We ran DFT (r2SCAN) on In2BP3O12 in P63/m and found that its F$_{vib}$(50 K) is 99 meV per atom, its F$_{vib}$(100 K) is 97 meV per atom, its F$_{vib}$(200 K) is 89 meV per atom, its F$_{vib}$(298 K) is 76 meV per atom, its F$_{vib}$(600 K) is 3 meV per atom and its F$_{vib}$(1000 K) is -142 meV per atom.